DFT results

Task: estimate the r2SCAN result for NiPt9Al2 [#123].
Answer: density of states at the Fermi level 0.90 per eV per atom